Calculated properties

surface reaction SiHN(C(CH3)(NCH(CH3)2))(CH(CH3)2)(ads) → iPr-AMD(ads) + SiH(ads) on δ-Ni2Si(100) with Ni termination (lattice parameters b < a < c), iPr-amd: N,N'-diisopropylacetamidinate by rev-vdW-DF2 -> N-Si bond length in the transition state (breaking bond) 2.71 angstrom, absolute value of the transition-state imaginary frequency, frozen slab 124 1/cm, net adsorbate charge at the transition state from Bader analysis 0.17 e, zero-point vibrational energy correction to the forward reaction barrier -0.04 eV
Me-amd* + SiI* formation from SiIN(C(CH3)(NCH3))(CH3)* on (110)-oriented, Ru/Si-terminated RuSi in its CsCl-type phase, Me-amd: N,N'-dimethylacetamidinate by rev-vdW-DF2 (remark: the saddle has no imaginary mode on a rigid slab) -> N-Si bond length in the transition state (breaking bond) 2.79 angstrom, net adsorbate charge at the transition state from Bader analysis -0.32 e, zero-point vibrational energy correction to the forward reaction barrier -0.02 eV
reaction SiN(CH3)2* + H* → HN(CH3)2* + Si* on Si-terminated C54-TiSi2(111) by rev-vdW-DF2 (remark: the saddle is only one stage's, and another may be higher; DFT didn't follow the whole path) -> N-Si bond length in the transition state (breaking bond) 1.86 angstrom, length of the forming N-H bond in the transition state 1.56 angstrom, absolute value of the transition-state imaginary frequency, frozen slab 952 1/cm, net adsorbate charge at the transition state from Bader analysis -0.23 e, zero-point vibrational energy correction to the forward reaction barrier -0.06 eV
dissociation step *SiHN(CH3)2 → *N(CH3)2 + *SiH on the (111) facet of NiSi terminated by both Ni and Si by rev-vdW-DF2 -> N-Si bond length in the transition state (breaking bond) 2.64 angstrom, absolute value of the transition-state imaginary frequency, frozen slab 19 1/cm, net adsorbate charge at the transition state from Bader analysis -0.58 e, zero-point vibrational energy correction to the forward reaction barrier -0.04 eV
splitting of surface-bound SiClN(CH3)2 into surface-bound N(CH3)2 and SiCl on the Si-terminated (210) face of TiSi (b shortest, a longest) by rev-vdW-DF2 (remark: the saddle has no imaginary mode on a rigid slab) -> N-Si bond length in the transition state (breaking bond) 3.44 angstrom, net adsorbate charge at the transition state from Bader analysis -0.67 e, zero-point vibrational energy correction to the forward reaction barrier -0.07 eV
dissociation step *SiClN(CH3)2 → *N(CH3)2 + *SiCl on the (100) facet of CoSi terminated by both Co and Si by rev-vdW-DF2 -> N-Si bond length in the transition state (breaking bond) 2.68 angstrom, absolute value of the transition-state imaginary frequency, frozen slab 225 1/cm, net adsorbate charge at the transition state from Bader analysis -0.50 e, zero-point vibrational energy correction to the forward reaction barrier -0.05 eV
SiH2N(C(CH3)(NCH(CH3)2))(CH(CH3)2)* → iPr-amd* + SiH2* on Cu(111), iPr-amd: N,N'-diisopropylacetamidinate by rev-vdW-DF2 -> N-Si bond length in the transition state (breaking bond) 2.81 angstrom, absolute value of the transition-state imaginary frequency, frozen slab 107 1/cm, net adsorbate charge at the transition state from Bader analysis -0.29 e, zero-point vibrational energy correction to the forward reaction barrier -0.07 eV
the reaction SiN(CH3)2* → N(CH3)2* + Si* on Si-terminated NbSi2(10-12) by rev-vdW-DF2 (remark: a lower path, on which other bonds change too, may exist) -> N-Si bond length in the transition state (breaking bond) 2.75 angstrom, absolute value of the transition-state imaginary frequency, frozen slab 82 1/cm, net adsorbate charge at the transition state from Bader analysis -0.77 e, zero-point vibrational energy correction to the forward reaction barrier -0.03 eV
SiCl2N(CH3)2* → N(CH3)2* + SiCl2* over the Si-terminated (011) facet of RhSi (MnP-type structure, b < a < c) by rev-vdW-DF2 -> N-Si bond length in the transition state (breaking bond) 2.57 angstrom, absolute value of the transition-state imaginary frequency, frozen slab 176 1/cm, net adsorbate charge at the transition state from Bader analysis -0.31 e, zero-point vibrational energy correction to the forward reaction barrier -0.05 eV
reaction Si(CH3)2(N(C(CH3)(NCH3))(CH3))* → Me-amd* + Si(CH3)2* on Ir(111), Me-amd: N,N'-dimethylacetamidinate by rev-vdW-DF2 -> N-Si bond length in the transition state (breaking bond) 2.43 angstrom, absolute value of the transition-state imaginary frequency, frozen slab 48 1/cm, net adsorbate charge at the transition state from Bader analysis 0.62 e, zero-point vibrational energy correction to the forward reaction barrier -0.04 eV
SiBrN(CH3)2* → N(CH3)2* + SiBr* on Si-terminated TaSi2(10-12) by rev-vdW-DF2 -> N-Si bond length in the transition state (breaking bond) 2.50 angstrom, absolute value of the transition-state imaginary frequency, frozen slab 100 1/cm, net adsorbate charge at the transition state from Bader analysis -0.83 e, zero-point vibrational energy correction to the forward reaction barrier -0.04 eV
surface step SiN(ads) → N(ads) + Si(ads) on CoSi2(111) with Si termination by rev-vdW-DF2 (remark: the surface itself rearranges) -> N-Si bond length in the transition state (breaking bond) 2.55 angstrom, absolute value of the transition-state imaginary frequency, frozen slab 46 1/cm, net adsorbate charge at the transition state from Bader analysis -1.57 e, zero-point vibrational energy correction to the forward reaction barrier -0.03 eV